Relaxed structures from a DFT study of the aqueous equilibrium [Cr(C2H4NO2)(H2O)4]²⁺ ⇌ [Cr(C2H4NO2)(OH)(H2O)3]⁺ + H⁺; ligand, in any protonation state: glycinate

They can include metastable forms and fragments. Learned potentials proposed many of the starting structures.

A dissolved species (2 C, 1 Cr, 11 H, 1 N and 6 O atoms, charge +1, quartet), relaxed in B3LYP-D4 in a continuum of water:
21
pbc="F F F"
Cr 0.123 0.277 -0.452
N -0.644 -0.051 1.432
C -1.446 -1.294 1.42
C -1.025 -2.191 0.261
O -0.313 -1.615 -0.659
O -1.376 -3.371 0.212
H 0.135 -0.135 2.092
H -1.209 0.741 1.748
H -1.364 -1.843 2.369
H -2.505 -1.041 1.265
O -1.52 0.869 -1.125
O 0.926 0.363 -2.358
O 2.005 -0.316 0.244
O 0.691 2.198 0.009
H -1.88 1.65 -0.676
H 1.892 0.444 -2.436
H 0.546 1.046 -2.936
H 2.777 0.215 -0.013
H 2.244 -1.242 0.071
H 1.642 2.394 0.07
H 0.301 2.902 -0.537

A dissolved species (2 C, 1 Cr, 11 H, 1 N and 6 O atoms, charge +1, quartet), relaxed in B3LYP-D4 in a continuum of water:
21
pbc="F F F"
Cr -0.387 0.079 0.342
N 0.878 0.38 -1.256
C 2.265 0.087 -0.83
C 2.268 -0.839 0.381
O 1.135 -0.94 1.008
O 3.297 -1.415 0.736
H 0.807 1.333 -1.621
H 0.6 -0.246 -2.017
H 2.755 1.023 -0.524
H 2.857 -0.356 -1.644
O 0.184 1.643 1.2
O -1.053 -1.689 -0.571
O -1.571 -0.426 1.958
O -1.968 0.996 -0.606
H -0.4 2.399 1.039
H -2.001 -1.758 -0.774
H -0.81 -2.516 -0.123
H -2.356 -0.979 1.802
H -1.859 0.312 2.523
H -2.81 1.001 -0.118
H -1.83 1.911 -0.907

A dissolved species (2 C, 1 Cr, 11 H, 1 N and 6 O atoms, charge +1, quartet), relaxed in B3LYP-D4 in a continuum of water:
21
pbc="F F F"
Cr 0.609 -0.088 0.255
N -0.558 -0.506 -1.391
C -1.803 0.294 -1.353
C -2.078 0.814 0.057
O -1.087 0.73 0.887
O -3.174 1.304 0.339
H -0.041 -0.332 -2.256
H -0.776 -1.507 -1.382
H -1.69 1.173 -2.005
H -2.666 -0.283 -1.712
O 2.204 -0.847 -0.391
O 0.018 -1.851 1.086
O 1.106 1.686 -0.625
O 1.557 0.502 1.994
H 2.297 -0.059 2.283
H 2.114 -1.728 -0.785
H 0.843 2.492 -0.148
H -0.641 -1.787 1.798
H 0.728 -2.428 1.417
H 2.048 1.789 -0.844
H 0.992 0.632 2.775

A dissolved species (2 C, 1 Cr, 13 H, 1 N and 7 O atoms, charge +1, quartet), relaxed in B3LYP-D4 in a continuum of water:
24
pbc="F F F"
Cr -0.956 -0.718 -0.026
N 2.375 0.65 0.631
C 2.065 1.701 -0.37
C 0.576 1.695 -0.704
O 0.196 2.167 -1.785
O -0.196 1.157 0.171
H 3.388 0.51 0.717
H 2.015 0.896 1.56
H 2.356 2.686 0.024
H 2.645 1.5 -1.279
O 0.831 -1.32 -0.336
O -1.81 -2.39 -0.151
O -1.22 -0.317 -2.038
O -2.86 0.108 0.292
O -0.768 -0.908 2.015
H 1.905 -0.265 0.334
H 0.97 -2.268 -0.199
H -1.231 -3.102 -0.463
H -0.955 0.601 -2.263
H -2.135 -0.421 -2.348
H -3.492 -0.46 0.764
H -2.87 0.963 0.755
H 0.104 -0.655 2.365
H -0.933 -1.811 2.335

A dissolved species with 12 outer waters (2 C, 1 Cr, 35 H, 1 N and 18 O atoms, charge +1, quartet), relaxed in B3LYP-D4 in a continuum of water:
57
pbc="F F F"
Cr 0.085 0.065 -0.317
N -0.893 -0.463 -2.062
C -2.216 0.193 -2.122
C -2.642 0.668 -0.74
O -1.714 0.707 0.147
O -3.812 1.014 -0.503
H -0.326 -0.194 -2.879
H -1.019 -1.486 -2.091
H -2.162 1.084 -2.766
H -2.983 -0.473 -2.539
O 1.826 -0.587 -0.861
O -0.389 -1.702 0.515
O 0.398 1.882 -1.161
O 0.798 0.792 1.447
H 1.416 0.258 2.008
H 1.807 -1.483 -1.229
H 0.235 2.648 -0.542
H -1.2 -1.672 1.087
H 0.32 -2.185 1.032
H 1.279 1.974 -1.605
H 0.122 1.226 2.027
O 2.676 -0.659 2.714
H 3.36 -0.492 2.013
H 3.072 -0.407 3.562
O -1.142 2.183 2.715
H -1.073 2.512 3.624
H -2.046 1.793 2.629
O 4.093 -0.238 0.461
H 4.683 -0.977 0.245
H 3.245 -0.412 -0.053
O 4.976 1.975 -0.967
H 4.905 2.768 -0.414
H 4.727 1.226 -0.374
O -3.615 0.977 2.29
H -4.429 1.176 2.777
H -3.822 1.107 1.332
O -3.787 -2.583 -0.382
H -3.444 -2.263 0.485
H -4.407 -3.294 -0.163
O 2.694 1.375 -2.453
H 2.499 0.547 -1.935
H 3.528 1.718 -2.06
O -0.324 3.791 0.56
H 0.374 4.38 0.885
H -0.632 3.297 1.354
O -2.671 -1.607 1.961
H -2.765 -2.141 2.764
H -3.022 -0.709 2.182
O -1.76 -3.31 -2.094
H -1.14 -3.87 -1.603
H -2.479 -3.104 -1.447
O 0.735 0.655 -4.336
H 1.518 0.961 -3.832
H 1.088 0.028 -4.985
O 1.434 -2.965 1.96
H 2.052 -3.486 1.426
H 1.967 -2.214 2.317
